With DFT (r2SCAN), we obtain for Rh2Cu5 [C2/c] an electronic DOS in a window of about ±0.4 eV centered on the Fermi energy of 0.911 states/eV per atom.

With MS-B86bl, we obtain for PdSnSe4 [P21/c] an electronic DOS in a window of about ±0.4 eV centered on the Fermi energy of 0.412 states/eV per atom.

Calculations on Cu substituting for Fe (site 1 of 2) in Fe3Ni [I4/mmm] (1 in 27) with SOGGA (remark: doubtful: it includes the strain energy of another functional's geometry) yield an energy of substitution of -0.06 eV.

With DFT (r2SCAN), we obtain for ZrNbRuC [P-6m2] a cell volume per atom of 14.6 Å³ per atom.

With DFT (r2SCAN), we obtain for stannite-type Cu2ZnGeTe4 a lattice parameter a of 6.027 Å, a c-axis lattice parameter of 11.98 Å, a ρ_calc of 5.919 g/cc, an average nearest-neighbor distance of 2.580 Å and a mean interatomic distance between tellurium and its 4 nearest neighbouring atoms of 2.605 Å. When it is measured, a = 5.999 Å (reported as stannite, Cu/Zn disorder likely, X-ray diffraction) and the density is 6.067 g/cm³ (stannite, 300 K, X-ray).

With MACE-MPA-0 (machine-learned potential), we obtain for Ge_P in CaZn2P2 [P-3m1] (1-in-12 replacement) an energy of substitution of 1.49 eV.

With DFT (LDA), we obtain for HfCoSi(1 0 0) [P4/nmm] (thickness t = 9.2 Å) an electronic DOS in a window of about ±0.2 eV centered on the Fermi energy of 0.703 states/eV per atom.

Calculations on Sn_Al in SrAlSi2 [P-3m1] (x_Sn = 25%) with r²SCAN+D3(BJ)-ATM yield an electronic DOS in a window of about ±0.4 eV centered on the Fermi energy of 0.263 states/eV per atom.